According to rev-vdW-DF2, P substituting for C (next to 6 Ta) in Zr3Ta4C7 [C2/m] (7.14% P) has a density of states within about 0.4 eV of the Fermi level of 0.294 states/eV per atom. At the AM05 level, LaRh3B2 [P6/mmm] shows a density of states within about 0.4 eV of the Fermi level of 0.455 states/eV per atom. At the r2SCAN level, Nb-site W (next to 6 C) in Nb4C3N [P-6m2] (25% W doping) shows a density of states within about 0.4 eV of the Fermi level of 0.512 states/eV per atom. At the PBE level, MoCoSi [F-43m] (remark: doubtful) shows a density of states within about 0.4 eV of the Fermi level of 1.030 states/eV per atom and a spin polarisation near the Fermi level of 36.45 %. According to LAK, TiMo3S8 [P-6m2] has a density of states within about 0.4 eV of the Fermi level of 0.112 states/eV per atom. According to PBE, a neutral Mo-on-Ga antisite defect in A15 Mo3Ga (32-atom simulation cell) has a density of states within about 0.4 eV of the Fermi level of 0.551 states/eV per atom. According to PBE, VNiSi [F-43m] (remark: doubtful) has a density of states within about 0.4 eV of the Fermi level of 0.986 states/eV per atom and a spin polarisation near the Fermi level of 69.88 %. According to PBE+D3(BJ), ZnSnAsSb [R3m] has a density of states within about 0.4 eV of the Fermi level of 0.079 states/eV per atom. At the PBE level, RbLaRu2O6 [P4/mmm] shows a density of states within about 0.4 eV of the Fermi level of 0.662 states/eV per atom and a spin polarisation near the Fermi level of 3.24 %. According to LDA, a neutral Si vacancy (site 3 of 4) in GeSi2C3 [Cm] (36-atom cell) has a density of states within about 0.4 eV of the Fermi level of 0.240 states/eV per atom. According to r2SCAN, TiGeSi [F222] has a density of states within about 0.4 eV of the Fermi level of 0.353 states/eV per atom. According to rev-vdW-DF2, WCrAl10 [P312] has a density of states within about 0.4 eV of the Fermi level of 0.253 states/eV per atom. At the PBEsol level, a neutral Zn self-interstitial in ZnSiAsSb [R3m] (28-atom simulation cell) shows a density of states within about 0.4 eV of the Fermi level of 0.175 states/eV per atom. According to rev-vdW-DF2, a neutral Hf-site vacancy in HfZrTiN3 [Imm2] (30-atom simulation cell) has a density of states within about 0.4 eV of the Fermi level of 0.277 states/eV per atom. At the LAK level, ordered Hf0.5Ti0.5Si0.5Ge0.5 [Pmmm] shows a density of states within about 0.4 eV of the Fermi level of 0.479 states/eV per atom. At the SCAN level, ordered TiSi0.75Ge0.25 [Pmmm] shows a density of states within about 0.4 eV of the Fermi level of 0.549 states/eV per atom.